Computed values

HSE06 + spin-orbit coupling run on pyrargyrite silver orthothioantimonite, n-type carriers finished: Seebeck coefficient at 600 K (doping 1e+18 per cm³) = -598 μV/K, Seebeck coefficient at 600 K (doping 1e+19 per cm³) = -402 μV/K, Seebeck coefficient at 600 K (doping 1e+20 per cm³) = -216 μV/K, Seebeck coefficient at 600 K (doping 1e+21 per cm³) = -75 μV/K